Calculated properties

PtSi [#194], on the lattice of PtGe by r2SCAN meta-GGA → mean distance to the nearest neighbour 2.590 Å, mean distance from the Si site to its 6 nearest neighbours 2.590 Å
In3GaAl3P7 [#160], +2% biaxial strain in the (0001) plane, other dimensions held by HSE06 hybrid DFT → mean distance to the nearest neighbour 2.432 Å, shortest distance from P to its first shell of neighbours 2.371 Å, longest distance from P to its first shell of neighbours 2.576 Å
Ni2AuIn [#123], +1.5% biaxial strain in the (100) plane, other dimensions held by r2SCAN meta-GGA → mean distance to the nearest neighbour 2.707 Å, shortest distance from In to its first shell of neighbours 2.707 Å, longest distance from In to its first shell of neighbours 2.856 Å
Pt4CoNi [#129], +3% shear strain between [110] and [001] by DFT (PBEsol) → mean distance to the nearest neighbour 2.563 Å, shortest distance from Pt to its first shell of neighbours 2.555 Å, longest distance from Pt to its first shell of neighbours 2.894 Å
Lu2InSi2 [Immm], on the lattice of Lu2AlSi2 by r2SCAN meta-GGA → mean distance to the nearest neighbour 2.580 Å, mean distance from the In site to its 4 nearest neighbours 2.615 Å
FePd6Sb [P4/mmm], +3% biaxial strain in the (001) plane, other dimensions held by DFT (PBEsol) → mean distance to the nearest neighbour 2.772 Å, shortest distance from Fe to its first shell of neighbours 2.744 Å, longest distance from Fe to its first shell of neighbours 2.858 Å
CdPb7Te8 [#160], on the lattice of CdHg7Te8 by r2SCAN meta-GGA → mean distance to the nearest neighbour 2.893 Å, mean distance from the Pb site to its 4 nearest neighbours 2.916 Å
TaNbMn2Ni4 [#123], +1% uniaxial strain along [001], other dimensions held by r2SCAN meta-GGA → mean distance to the nearest neighbour 2.606 Å, shortest distance from Ni to its first shell of neighbours 2.606 Å, longest distance from Ni to its first shell of neighbours 2.652 Å
MoAs2 [C2/m], +2% biaxial strain in the (010) plane, other dimensions held by r2SCAN meta-GGA → mean distance to the nearest neighbour 2.581 Å, shortest distance from Mo to its first shell of neighbours 2.606 Å, longest distance from Mo to its first shell of neighbours 3.327 Å
pyrite-type GeN2, +1% biaxial strain in the (001) plane, other dimensions held by r2SCAN meta-GGA → mean distance to the nearest neighbour 1.644 Å, shortest distance from N to its first shell of neighbours 1.460 Å, longest distance from N to its first shell of neighbours 1.460 Å
lacunar spinel V4GaS8 [#216], +1.5% biaxial strain in the (001) plane, other dimensions held by r2SCAN meta-GGA → mean distance to the nearest neighbour 2.278 Å, shortest distance from Ga to its first shell of neighbours 2.294 Å, longest distance from Ga to its first shell of neighbours 2.294 Å
Zr2FeIr2CoAl2 [#115], +1.5% uniaxial strain along [001], other dimensions held by DFT (PBEsol) → mean distance to the nearest neighbour 2.681 Å, shortest distance from Fe to its first shell of neighbours 2.680 Å, longest distance from Fe to its first shell of neighbours 2.680 Å
Nb3Si2 [#127], +1.6% biaxial strain in the (100) plane, other dimensions held by r2SCAN meta-GGA → mean distance to the nearest neighbour 2.560 Å, shortest distance from Nb to its first shell of neighbours 2.622 Å, longest distance from Nb to its first shell of neighbours 2.720 Å
TiPt5P [#123], +3% biaxial strain in the (001) plane, other dimensions held by r2SCAN meta-GGA → mean distance to the nearest neighbour 2.598 Å, shortest distance from Ti to its first shell of neighbours 2.821 Å, longest distance from Ti to its first shell of neighbours 2.867 Å
Sr2TaNO3 [#71], +3% biaxial strain in the (001) plane, other dimensions held by HSE06 hybrid DFT → mean distance to the nearest neighbour 2.170 Å, shortest distance from N to its first shell of neighbours 2.087 Å, longest distance from N to its first shell of neighbours 2.087 Å
PbCuO2 [Cmmm], on the lattice of CaCuO2 by DFT (PBEsol) → mean distance to the nearest neighbour 2.023 Å, mean distance from the Pb site to its 8 nearest neighbours 2.496 Å
Mn3Pt4Ni4 [#71], -2.25% biaxial strain in the (001) plane, other dimensions held by DFT (PBEsol) (remark: not the ground state) → mean distance to the nearest neighbour 2.517 Å, shortest distance from Mn to its first shell of neighbours 2.481 Å, longest distance from Mn to its first shell of neighbours 2.791 Å
NaAlSi [#129], +2% biaxial strain in the (001) plane, other dimensions held by DFT (PBEsol) → mean distance to the nearest neighbour 2.768 Å, shortest distance from Na to its first shell of neighbours 3.142 Å, longest distance from Na to its first shell of neighbours 3.577 Å
FeNi [#221], on the lattice of FePd by DFT (PBEsol) → mean distance to the nearest neighbour 2.604 Å, mean distance from the Ni site to its 8 nearest neighbours 2.604 Å
Ag2GeS2Te [#44], +4.5% shear strain between [001] and [100] by HSE06 hybrid DFT → mean distance to the nearest neighbour 2.384 Å, shortest distance from Te to its first shell of neighbours 2.643 Å, longest distance from Te to its first shell of neighbours 2.859 Å
Bi4P2Se3 [P-3m1], on the lattice of Bi4As2Se3 by HSE06+D3 → mean distance to the nearest neighbour 2.857 Å, mean distance from the P site to its 6 nearest neighbours 2.934 Å
ordered TiS0.8Se1.2 [#12], on the lattice of Hf5S4Se6 by r²SCAN+D3(BJ) → mean distance to the nearest neighbour 2.486 Å, mean distance from the Ti site to its 6 nearest neighbours 2.550 Å
La2PbHfO6 [R3], on the lattice of La2PbTiO6 by HSE06 hybrid DFT → mean distance to the nearest neighbour 2.156 Å, mean distance from the Hf site to its 6 nearest neighbours 2.079 Å
PbMgSn2S4 [Cmmm], on the lattice of PbMgSn2Se4 by r2SCAN meta-GGA → mean distance to the nearest neighbour 2.895 Å, mean distance from the S site to its 6 nearest neighbours 2.970 Å